DFT results

Calculations on I1 P1 Ta1 [P$\bar{6}$m2, hexagonal] (P$\bar{6}$m2 configuration, 35% heteroatomic pairs) with DFT-LDA (remark: doubtful: it includes the strain energy of another functional's geometry) yield an energy relative to the P-6m2 order with 30% unlike pairs of -96.90 meV/atom.